Computed values

1. Ir atom dissolved interstitially in amorphous HfAl2O5, charge +1, mean over cells' lowest sites: r²SCAN (remark: this method missed its lab check; a learned potential made the glass) distance between Ir and the closest atom 2.04 Å
2. wurtzite AlN in P63mc, Sc on Al's site next to Ti on Al's site, charge -1, spin 1, about Cs symmetry, nucleus: Ti with 4 N at 2.03 to 2.22 Å, part of the defect and with the most spin: PBEsol on HSE06 geometries (remark: transition-metal guests' couplings missed their lab check; the orbital term is left out, and may be large) axial component of the ⁴⁷Ti hyperfine tensor, (A∥ − a_iso)/2 -4.43 MHz
3. amorphous 4:1:1 indium-gallium-zinc oxide, O atom (neighbours In at 2.17 Å (which has 6 O), In at 2.19 Å (6 O), In at 2.35 Å (6 O), In at 2.40 Å (5 O); 3.86 Å from the defect) at an O vacancy (charge 0; the missing O was bonded to 4 In; nearest metals In at 1.8 Å, In at 2.0 Å, In at 2.4 Å, In at 2.7 Å and In at 3.6 Å): r2SCAN with half a core hole (remark: such values missed their lab check; a learned potential made the glass; it may ionize in a larger cell) O K-edge absorption onset shift relative to the same atom without the defect -0.01 eV, shift in the center of gravity of the O K-edge absorption relative to the same atom without the defect -0.31 eV
4. SiH2I2* on Ni/Si-terminated NiSi(111) bearing 0.6 pre-adsorbed 1,4-diisopropyl-1,4-diazabutadiene (iPr-dad) molecules per nm², 1.54 nm² cell, iPr-dad: 1,4-diisopropyl-1,4-diazabutadiene: rev-vdW-DF2 (remark: an adsorbed state may be short-lived) net charge of the adsorbed species by Bader analysis -0.62 e, Δφ on adsorption 0.05 eV, highest harmonic wavenumber of the adsorbate 2158 1/cm
5. 2H-moly disulfide in #194, point defect H_i, net spin 1 μB at charge 0 and 0 μB at charge -1: DD-r2SCAN (remark: such values missed their lab check) relaxation energy in charge state 0, from the equilibrium geometry of charge state -1 0.09 eV, mean number of phonons emitted (Huang–Rhys factor) on relaxing in charge state 0 from the charge -1 geometry 4.0, effective mode energy in charge state 0, one-dimensional 0/-1 configuration coordinate 22 meV, relaxation energy in charge state -1, from the equilibrium geometry of charge state 0 0.11 eV, mean number of phonons emitted (Huang–Rhys factor) on relaxing in charge state -1 from the charge 0 geometry 4.1, effective mode energy in charge state -1, one-dimensional 0/-1 configuration coordinate 27 meV
6. low-density amorphous SiO2, reaction Si-O + HCl → Si-Cl + H-O of one molecule with one Si-O bond, at one 1.62 Å bond picked as typical, with the attacked Si bonded to 4 O, and the leaving O to 2 Si at an angle of 123° to the bond, before the molecule comes: r2SCAN+rVV10 (remark: the glass is a bond-switching model) partial charge of the attacked silicon from Bader analysis 3.26 e, atoms-in-molecules (AIM) net charge of the leaving oxygen -1.62 e
7. clean (0001) surface of β-Si3N4, C atom (bonded to 3 H and C; 1.9 Å above the adsorbate-free surface's top heavy atom) of intact adsorbed Si(OEt)4, coverage 0.67 per nm²: r2SCAN ΔSCF on r2SCAN+rVV10 geometries (remark: not checked against measurements; the surface is metastable, as it has a lower form; partly dissociated, with a bond stretched by over 18%) C 1s binding energy shift vs. C bonded to 3 H and C in gas-phase TEOS 0.58 eV, initial-state part of the C 1s shift (relative to C bonded to 3 H and C in gaseous Si(OEt)4) 2.26 eV, final-state (screening) part of the C 1s shift (relative to C bonded to 3 H and C in gaseous Si(OEt)4) -1.68 eV
8. the reaction Si3H8* → SiH3SiH2* + SiH3* on Si-terminated tetragonal MoSi2(112) precovered with 5.6 I per nm², 1.24 nm² cell: r2SCAN+rVV10//rev-vdW-DF2 (remark: not checked against measurements; the surface itself rearranges; the layer rearranges into a higher form than its reference, and a lower one may exist; the search may have missed a lower arrangement of the layer) reaction energy at infinite separation of the adsorbed species -0.13 eV
9. ordered Sc0.125Al0.875N in #8, point defect Pt_Al, an ordered alloy, on the 2a site with 4 N neighbours at a mean 1.91 Å: G₀W₀@r2SCAN + r2SCAN relaxation energies (remark: spin-orbit coupling matters here, and is left out; less sure for a partly filled d or f shell; the host's gap may be too narrow; not converged with the cell's size; not checked against measurements) (+1/+2) thermodynamic transition level above the valence band edge 1.09 eV, (0/+1) thermodynamic transition level above the valence band edge 2.05 eV
10. clean InSb(110), neutral As atom on Sb's site, 1.80 nm² cell: ωB97M-V//r2SCAN+rVV10 (remark: r2SCAN+rVV10 missed its lab check) total-energy difference E_surface layer − E_6th layer 0.06 eV, ΔE_seg from layer 6 to layer 2, negative when the atom prefers layer 2 -0.05 eV, total-energy difference E_3rd layer − E_6th layer 0.04 eV, fourth-layer segregation energy, referenced to the sixth layer, negative if favourable 0.00 eV
11. Si vacancy with added 2 H near the interface of nitrided SiO2 on 4H-SiC(11-20), 2.2 Å into the 4H-SiC from interface 1: TASK (remark: one site in one model; a metastable level in HSE06; the passivant doesn't stay bonded at the defect; the defect moves or rebonds away from this site; includes a wider rearrangement of the stack; its rebonding leaves an atom further out short of a bond; its depth differs with its charge; the same calculation in HSE06 missed its lab check) E(+4/+3) − EV in terms of the 4H-SiC valence band edge 0.37 eV
12. rearranged form of fluorinated wurtzite ZnO(10-10), with F, recoil ejection of F from the surface, kick along the outward normal to the F atom, which has 3 F-Zn bonds to the surface and lies 1.93 Å below the highest atom, 1.34 nm² cell at 0 K, one trajectory after a recoil of 7.238 eV: r2SCAN molecular dynamics magnetic moment from the spin density inside the F's atomic spheres at a simulation time of 64.09 fs 0.52 μ_B, magnetic moment from the spin density inside the F's atomic spheres at a simulation time of 81.53 fs 0.59 μ_B
13. gas-phase silyl group transfer between TaBr5 and SiHCl3 producing Ta(SiCl3)Br4 and HBr: ωB97X-D3(BJ) (remark: an atom bridges the metal and another atom in the product) Ta-Si bond length in the first product (bond formed by the reaction) 2.57 Å, Ta–Si Mayer bond order in the first product (new bond) 0.86, Ta Hirshfeld charge (first product) 0.38 e
14. the gas-phase reaction SnCp2 → SnCp + Cp: a collision-limit estimate on ωB97M-V//PBE0-D3(BJ) (remark: not checked against measurements) log10 of the upper-bound first-order rate constant (s⁻¹) in the high-pressure limit at 200 °C -10.1, log10 of the upper-bound first-order rate constant (s⁻¹) in the high-pressure limit at 300 °C -4.9, log10 of the upper-bound first-order rate constant (s⁻¹) in the high-pressure limit at 400 °C -1.3
15. Nb-substituted 2H-MoS2 (P63/mmc, 3.12% of Mo replaced, N_Nb = 5.8×10²⁰ cm⁻³), bulk layered crystal, periodic array of neutral dopants, at the undoped r2SCAN+rVV10 lattice, no spin-orbit coupling: TASK on r2SCAN+rVV10 geometries (remark: the same calculation in HSE06 missed its lab check) hole optical mass in the jellium-doped pure host at equal carrier density 0.813 m_0, unscreened ħω_p (undoped host, same hole concentration in jellium) 0.989 eV
16. amorphous InZnO_x (In/Zn = 1/3), O atom (bonded to 1 In and 4 Zn; 2.13 Å from the defect) at interstitial H (charge +1; as a hydroxyl; nearest metals Zn at 2.4 Å, In at 2.5 Å, Zn at 2.5 Å, In at 2.6 Å and Zn at 3.0 Å): r²SCAN (remark: not checked against measurements; a learned potential made the glass; without the cell's charged background, about 0.2 eV higher per unit of positive charge; with the core hole its sign may differ) O 1s binding energy shift in the initial-state approximation, relative to the O mean in the pristine film 0.04 eV, initial-state ΔBE(O 1s) vs. the same atom without the defect -0.07 eV